formula  system  method  result
[SnCl(H₂O)₃]+ in water  disphenoidal, singlet  ωB97M-V/SMD//B3LYP-D4 with no outer waters  Sn-Cl bond order (Wiberg) 0.73; minimum Sn–water Wiberg bond order 0.24; largest Sn–O(water) Wiberg bond index 0.32
[SnCl(OH)₂]- in aqueous media  trigonal-pyramidal coordination, total spin 0  ωB97M-V/SMD//B3LYP-D4 with no outer waters  Sn-Cl bond order (Wiberg) 0.55; min. Sn–O(hydroxo) Wiberg bond order (WBO) 0.59; highest WBI among the Sn–OH bonds 0.61
aqueous [SnCl2(H2O)4]²⁺  octahedral, singlet  ωB97M-V/SMD//B3LYP-D4 with no outer waters  Sn-Cl bond order (Wiberg) 0.80; minimum Sn–water Wiberg bond order 0.36; largest Sn–O(water) Wiberg bond index 0.38